Calculated properties

At the HSE06 with independent particles level, Cs2CrF5 (P4/mmm) shows a Abbe number on HSE06's bands of 74.0, an electronic permittivity by independent particles on HSE06's bands of 2.16 and an absorption coefficient at 193 nm on HSE06's bands of 0.086 per μm.
According to HSE06 with independent particles, TlMoF4 (C2/c) has a Abbe number on HSE06's bands of 31.5, an electronic permittivity by independent particles on HSE06's bands of 3.02 and an absorption coefficient at 193 nm on HSE06's bands of 40.76 per μm.
According to HSE06 with independent particles, Cs2MnF5 (P4/mmm) has a Abbe number on HSE06's bands of 62.6, an electronic permittivity by independent particles on HSE06's bands of 2.17 and an absorption coefficient at 193 nm on HSE06's bands of 3.90 per μm.
At the HSE06 with independent particles level, Cu2MgSiS4 (Pmn2_1) shows a Abbe number on HSE06's bands of 17.5, an electronic permittivity by independent particles on HSE06's bands of 5.36 and an absorption coefficient at 248 nm on HSE06's bands of 50.59 per μm.